DFT results

* 2-atom Au cluster supported on α-cristobalite SiO2(101) with a single-silanol density of 4.9 nm⁻², lowest heaped or upright form: r²SCAN+rVV10 shortest Au-Au distance within the cluster 2.47 Å, shortest distance to a surface O atom 2.16 Å, net Bader charge on the cluster -0.02 e, net Hirshfeld spin moment on the cluster 0.0 μB, adhesion energy against the free cluster frozen in this shape (positive if bound) 1.37 eV
* m-HfO2, Ti on the Hf site, charge -1, spin 1/2, about C1 symmetry, nucleus: Hf with 7 O at 2.05 to 2.26 Å, 3.4 Å from the atom with the most spin: DD-PBE0 on HSE06 geometries (remark: hardly checked against measurements for such a metal; the isotropic part lacks core polarization) isotropic ¹⁷⁷Hf hyperfine coupling a 7.96 MHz, axial ¹⁷⁷Hf hyperfine coupling b (A∥ = a + 2b) 0.19 MHz
* (100) silicon with a 2×1 dimer reconstruction and every dimer atom singly F-terminated, etch step (*Si)2(*SiF)SiF + F2(g) → (*Si)(*SiF)SiF2 + *SiF (F2 breaking the Si-Si back bond; doped with As; As in place of a subsurface Si, two bonds from the site), 1.18 nm² cell: RPBE//r²SCAN+rVV10 (remark: not checked against measurements; a state is metallic, and so sensitive to the k-mesh; for very heavy doping, and the dopant's effect is uncertain by about 0.1 eV) reaction energy (from the separated reactants to the product) -6.04 eV
* otherwise H-covered 4H-SiC(11-20), reaction PH2* → PH* + H* (decomposition of an adsorbed fragment; the group's H moves to a surface C atom that is bonded to its site) at two bonded surface atoms (Si-PH2 and bare C), 1.07 nm² cell: transition-state theory on rev-vdW-DF2//r²SCAN+rVV10 (remark: r2SCAN+rVV10 missed its lab check on barriers) log10 of the rate constant of crossing the barrier in s⁻¹ (1100 °C) 9.8, log10 of the rate constant of crossing the barrier in s⁻¹ (1350 °C) 10.3, log10 of the rate constant of crossing the barrier in s⁻¹ (1600 °C) 10.7
* amorphous oxide of In and Ga in the atomic ratio 3:1, In atom (bonded to 6 O; to 5 O without the defect; 2.82 Å from the defect) at interstitial H (charge -1; as a hydroxyl; nearest metals In at 2.5 Å, In at 2.5 Å, In at 2.8 Å, In at 3.0 Å and In at 3.1 Å): r2SCAN (remark: such values missed their lab check, which had only other elements; a learned potential made the glass; it may ionize in a larger cell; metals trap two of the electrons, and in HSE06 such forms are almost never as stable as charge +1; includes a lasting rearrangement of the glass) quadrupole coupling C_Q of ¹¹⁵In -399 MHz, field-gradient asymmetry η 0.63
* a-InGaZnO4 (6.9 OH/nm²), O atom (bonded to H and C, and to Ga of the surface; donating an H bond to O) of intact adsorbed EtOH, coverage 0.86 per nm²: r²SCAN on r²SCAN+rVV10 geometries (remark: one small patch, and a learned potential made the glass; the surface is metastable, as it has a lower form) Bader charge of O (ground state) -1.26 e, Bader charge of O (with the core hole, counting its charge) -0.77 e, adsorbate's gain of Bader electrons with the core hole (which overstates the charge transfer) 0.21
* Si-terminated bare CoSi2(111) surface (outermost trilayer Si-Co-Si), Si atom (bonded to 3 H and N; one of 3 alike) of intact adsorbed trisilylamine, coverage 0.91 per nm²: r²SCAN ΔSCF on r²SCAN+rVV10 geometries (remark: not checked against measurements; at best metastable, as a reacted form is lower) core-level Si 2p3/2 binding-energy shift (relative to Si bonded to 3 H and N in gaseous SiH3(NSi2H6), after adding the adsorbate-free surface's work function) -0.71 eV, initial-state part of the Si 2p3/2 shift (relative to Si bonded to 3 H and N in gaseous SiH3(NSi2H6), after adding the adsorbate-free surface's work function) 1.49 eV, final-state (screening) part of the Si 2p3/2 shift (relative to Si bonded to 3 H and N in gaseous SiH3(NSi2H6), after adding the adsorbate-free surface's work function) -2.20 eV
* aqueous conversion of [TiBr(OH)3(H2O)2] (distorted octahedral, singlet) to [TiBr(OH)3] (tetrahedral, singlet), balanced by liquid water: ωB97M-V/SMD//B3LYP-D4 with no outer waters (remark: not checked against measurements) standard Gibbs energy change at 25 °C 8.0 kJ/mol
* H interstitial in 2:2:1 (In:Ga:Zn) amorphous In-Ga-Zn oxide, charge +1, as a hydroxyl whose O is bonded to Zn at 1.99 Å, In at 2.12 Å, In at 2.55 Å, with the next O 1.85 Å from H: r2SCAN (remark: a learned potential made the glass; this method's wavenumbers just missed their lab check) harmonic O-H stretch wavenumber 3345 cm-1, O-H bond length 0.984 Å, Bader charge of H 0.62 e
* elementary step CH3NH2* → CH2NH2* + H* at the Al/Sc-terminated (111) surface of Al3Sc: optB88-vdW//rev-vdW-DF2 (remark: not checked against measurements) reaction energy (each species adsorbed separately) 0.14 eV
* gas-phase reaction MoO(OtBu)4 → MoO(OH)(OtBu)3 + Me2C=CH2: transition-state theory on ωB97M-V//PBE0-D3(BJ) (remark: not checked against measurements) log10 of the high-pressure rate constant in s⁻¹ (200 °C) -6.7, log10 of the high-pressure rate constant in s⁻¹ (300 °C) -3.1, log10 of the high-pressure rate constant in s⁻¹ (400 °C) -0.5
* interstitial C at the metastable form of the coincidence interface of Al3Sc(111) with N-terminated wurtzite AlN(000-1), one solute atom per 1.16 nm², matched at 4:13 surface cells, rotated by 13.9°, AlN strained by 3.2% and 3.2%: PBEsol (remark: the same calculation in r2SCAN missed its lab check; an idealized interface, with no sites tried inside the AlN; the clean interface may be only metastable; the conductor would break within itself first; the fracture surfaces are metastable; includes a transfer of charge that parted faces wouldn't have) Rice-Wang change in the work of separation per solute atom (negative if embrittling) (solute on the AlN fracture surface) -1.44 eV